- PbC4N6 (space group Pnma): r2SCAN meta-GGA EFG tensor eigenvalue V_zz for Pb -6.67 ×10²¹ V/m², EFG asymmetry parameter η at the Pb site 0.26
- KCdPaCl6 (space group P-31c): r²SCAN+rVV10 EFG tensor eigenvalue V_zz for Cl 5.54 ×10²¹ V/m², EFG asymmetry parameter η at the Cl site 0.56, Cl quadrupolar coupling magnitude 10.9 MHz, highest ν_NQR(Cl) 5.74 MHz
- Ag6AuBi (space group P-6m2): r2SCAN meta-GGA EFG tensor eigenvalue V_zz for Bi -10.3 ×10²¹ V/m², EFG asymmetry parameter η at the Bi site 0.00, Bi quadrupolar coupling magnitude 105 MHz, highest ν_NQR(Bi) 17.5 MHz
- CsTlThBr6 (space group P-31c): r²SCAN+rVV10 EFG tensor eigenvalue V_zz for Th 4.07 ×10²¹ V/m², EFG asymmetry parameter η at the Th site 0.00, Th quadrupolar coupling magnitude 306 MHz, highest ν_NQR(Th) 91.8 MHz, EFG tensor eigenvalue V_zz for Br 8.51 ×10²¹ V/m², EFG asymmetry parameter η at the Br site 0.55
- KLi2AsO4 (space group I-42m): r2SCAN meta-GGA EFG tensor eigenvalue V_zz for K 0.37 ×10²¹ V/m², EFG asymmetry parameter η at the K site 0.00, K quadrupolar coupling magnitude 0.536 MHz, highest ν_NQR(K) 0.268 MHz, EFG tensor eigenvalue V_zz for Li 0.23 ×10²¹ V/m², EFG asymmetry parameter η at the Li site 0.00
- Hf3NiAl3Ge2 (space group P-62m): r2SCAN meta-GGA EFG tensor eigenvalue V_zz for Hf 5.92 ×10²¹ V/m², EFG asymmetry parameter η at the Hf site 0.79, Hf quadrupolar coupling magnitude 482 MHz, highest ν_NQR(Hf) 96.5 MHz, EFG tensor eigenvalue V_zz for Ni -3.76 ×10²¹ V/m², EFG asymmetry parameter η at the Ni site 0.00
- BaRhZn2 (space group R3m): r2SCAN meta-GGA EFG tensor eigenvalue V_zz for Ba -14.9 ×10²¹ V/m², EFG asymmetry parameter η at the Ba site 0.00, Ba quadrupolar coupling magnitude 85.2 MHz, highest ν_NQR(Ba) 42.6 MHz, EFG tensor eigenvalue V_zz for Rh 6.47 ×10²¹ V/m², EFG asymmetry parameter η at the Rh site 0.00
- SrCd(OH)2Cl2 (space group P3m1): r²SCAN+rVV10 EFG tensor eigenvalue V_zz for Sr 6.82 ×10²¹ V/m², EFG asymmetry parameter η at the Sr site 0.00, Sr quadrupolar coupling magnitude 50.3 MHz, highest ν_NQR(Sr) 8.38 MHz, EFG tensor eigenvalue V_zz for Cd 9.56 ×10²¹ V/m², EFG asymmetry parameter η at the Cd site 0.00
- Ca2Pt4Sn3 (space group Cmce): r2SCAN meta-GGA EFG tensor eigenvalue V_zz for Ca 2.42 ×10²¹ V/m², EFG asymmetry parameter η at the Ca site 0.60, Ca quadrupolar coupling magnitude 2.38 MHz, highest ν_NQR(Ca) 0.491 MHz
- ytterbium oxyhydroxide (space group P21/m): r2SCAN meta-GGA EFG tensor eigenvalue V_zz for H 4.47 ×10²¹ V/m², EFG asymmetry parameter η at the H site 0.00, H quadrupolar coupling magnitude 0.309 MHz, highest ν_NQR(H) 0.232 MHz
- MnCr3O8 (space group Cmc21): r²SCAN+U EFG tensor eigenvalue V_zz for Mn -1.47 ×10²¹ V/m², EFG asymmetry parameter η at the Mn site 0.49, Mn quadrupolar coupling magnitude 11.7 MHz, highest ν_NQR(Mn) 3.37 MHz
- Rb3Cr(OH)6 (space group R-3c): r²SCAN+U EFG tensor eigenvalue V_zz for Rb 7.05 ×10²¹ V/m², EFG asymmetry parameter η at the Rb site 0.52, Rb quadrupolar coupling magnitude 22.8 MHz, highest ν_NQR(Rb) 11.9 MHz, EFG tensor eigenvalue V_zz for Cr -0.077 ×10²¹ V/m², EFG asymmetry parameter η at the Cr site 0.00
- La2RhAg (space group R3m): r2SCAN meta-GGA EFG tensor eigenvalue V_zz for Rh -4.68 ×10²¹ V/m², EFG asymmetry parameter η at the Rh site 0.00, EFG tensor eigenvalue V_zz for Ag -1.21 ×10²¹ V/m², EFG asymmetry parameter η at the Ag site 0.00
- BaSr2Mg2Ga2 (space group R-3m): r2SCAN meta-GGA EFG tensor eigenvalue V_zz for Ga 3.96 ×10²¹ V/m², EFG asymmetry parameter η at the Ga site 0.00, Ga quadrupolar coupling magnitude 16.4 MHz, highest ν_NQR(Ga) 8.20 MHz
- C8H10I2 (space group C2/c): r²SCAN+rVV10 EFG tensor eigenvalue V_zz for I 103 ×10²¹ V/m², EFG asymmetry parameter η at the I site 0.09, I quadrupolar coupling magnitude 1722 MHz, highest ν_NQR(I) 516 MHz
- KNbOBr2Cl2 (space group C2): r²SCAN+rVV10 EFG tensor eigenvalue V_zz for Br 19.0 ×10²¹ V/m², EFG asymmetry parameter η at the Br site 0.39, Br quadrupolar coupling magnitude 142 MHz, highest ν_NQR(Br) 72.8 MHz, EFG tensor eigenvalue V_zz for Cl 8.58 ×10²¹ V/m², EFG asymmetry parameter η at the Cl site 0.34
- ZrCo2B2 (space group P21/m): r2SCAN meta-GGA EFG tensor eigenvalue V_zz for Zr 3.53 ×10²¹ V/m², EFG asymmetry parameter η at the Zr site 0.80, Zr quadrupolar coupling magnitude 15.0 MHz, highest ν_NQR(Zr) 4.11 MHz
- Sr2NiCu3Sb4 (space group P-4m2): r2SCAN meta-GGA EFG tensor eigenvalue V_zz for Sr 1.19 ×10²¹ V/m², EFG asymmetry parameter η at the Sr site 0.74, Sr quadrupolar coupling magnitude 8.75 MHz, highest ν_NQR(Sr) 1.39 MHz
- Cs3CdI5 (space group Pnma): r²SCAN+rVV10 EFG tensor eigenvalue V_zz for Cd 2.45 ×10²¹ V/m², EFG asymmetry parameter η at the Cd site 0.80
- Ti4PdCu (space group P4/mmm): r2SCAN meta-GGA EFG tensor eigenvalue V_zz for Pd -2.52 ×10²¹ V/m², EFG asymmetry parameter η at the Pd site 0.00, Pd quadrupolar coupling magnitude 40.2 MHz, highest ν_NQR(Pd) 12.0 MHz, EFG tensor eigenvalue V_zz for Cu -4.76 ×10²¹ V/m², EFG asymmetry parameter η at the Cu site 0.00
- K2IrCl5·H2O (space group Pnma): r2SCAN meta-GGA EFG tensor eigenvalue V_zz for K 0.87 ×10²¹ V/m², EFG asymmetry parameter η at the K site 0.31, K quadrupolar coupling magnitude 1.27 MHz, highest ν_NQR(K) 0.644 MHz, EFG tensor eigenvalue V_zz for O -14.4 ×10²¹ V/m², EFG asymmetry parameter η at the O site 0.42
- YNpAs2 (space group P4/mmm): r2SCAN meta-GGA EFG tensor eigenvalue V_zz for Y -0.19 ×10²¹ V/m², EFG asymmetry parameter η at the Y site 0.61
- Rb3Tl3BaI8 (space group R-3m): r²SCAN+rVV10 EFG tensor eigenvalue V_zz for Ba 0.41 ×10²¹ V/m², EFG asymmetry parameter η at the Ba site 0.00, Ba quadrupolar coupling magnitude 2.35 MHz, highest ν_NQR(Ba) 1.17 MHz
- Y3IrAg (space group Fmmm): r2SCAN meta-GGA EFG tensor eigenvalue V_zz for Ag 3.99 ×10²¹ V/m², EFG asymmetry parameter η at the Ag site 0.48
- CsAgTiCl6 (space group P312): r²SCAN+rVV10 EFG tensor eigenvalue V_zz for Ti -0.28 ×10²¹ V/m², EFG asymmetry parameter η at the Ti site 0.14, Ti quadrupolar coupling magnitude 1.68 MHz, highest ν_NQR(Ti) 0.360 MHz, EFG tensor eigenvalue V_zz for Cl 8.04 ×10²¹ V/m², EFG asymmetry parameter η at the Cl site 0.40
- K2Mn(SO4)F3 (space group Pbcn): r²SCAN+U EFG tensor eigenvalue V_zz for K 1.40 ×10²¹ V/m², EFG asymmetry parameter η at the K site 0.74, K quadrupolar coupling magnitude 2.04 MHz, highest ν_NQR(K) 1.11 MHz, EFG tensor eigenvalue V_zz for Mn 5.78 ×10²¹ V/m², EFG asymmetry parameter η at the Mn site 0.77
- Na2PH (space group Cmcm): r2SCAN meta-GGA EFG tensor eigenvalue V_zz for H 1.70 ×10²¹ V/m², EFG asymmetry parameter η at the H site 0.00, H quadrupolar coupling magnitude 0.117 MHz, highest ν_NQR(H) 0.088 MHz
- Ni(VO)2(PO4)2 (space group P21/c): r²SCAN+U EFG tensor eigenvalue V_zz for Ni -1.35 ×10²¹ V/m², EFG asymmetry parameter η at the Ni site 0.23, Ni quadrupolar coupling magnitude 5.29 MHz, highest ν_NQR(Ni) 2.67 MHz, EFG tensor eigenvalue V_zz for V 7.20 ×10²¹ V/m², EFG asymmetry parameter η at the V site 0.23
- TaFe2B2 (space group P21/m): r2SCAN meta-GGA EFG tensor eigenvalue V_zz for Ta 12.4 ×10²¹ V/m², EFG asymmetry parameter η at the Ta site 0.79, Ta quadrupolar coupling magnitude 953 MHz, highest ν_NQR(Ta) 191 MHz
- benitoite-type TlGe3TaO9: r2SCAN meta-GGA EFG tensor eigenvalue V_zz for Ta -5.41 ×10²¹ V/m², EFG asymmetry parameter η at the Ta site 0.00, Ta quadrupolar coupling magnitude 415 MHz, highest ν_NQR(Ta) 88.9 MHz
- Ti6NbIn5 (space group Cmmm): r2SCAN meta-GGA EFG tensor eigenvalue V_zz for Nb 4.26 ×10²¹ V/m², EFG asymmetry parameter η at the Nb site 0.05, Nb quadrupolar coupling magnitude 33.0 MHz, highest ν_NQR(Nb) 5.49 MHz
- Ti3IrS8 (space group R-3m): r²SCAN+rVV10 EFG tensor eigenvalue V_zz for Ti -2.84 ×10²¹ V/m², EFG asymmetry parameter η at the Ti site 0.81, Ti quadrupolar coupling magnitude 16.9 MHz, highest ν_NQR(Ti) 3.38 MHz